Compound, Symmetry, Case, Theory, Formation energy [eV/atom]
KV₄O₁₀, "Pma2, No. 28", -, r2SCAN+U, -2.36
TlIn3Al4Se8, P-1, -, r2SCAN+rVV10, -0.83
Sn₂SiO₆, "Pnma, No. 62", -, r2SCAN+rVV10, -2.09
Zr₃TaRe₄, "Im3̄m, No. 229", -, DFT (r2SCAN), -0.29
MnSnO4, P2/c, -, r2SCAN+U+rVV10, -1.88
Li4MnO3, P63/mmc, -, r2SCAN+U, -1.97
φ-Mn₃Al₁₀, -, -, DFT (r2SCAN), -0.21
CoGaAl2, Cm, no spin, DFT (r2SCAN), -0.32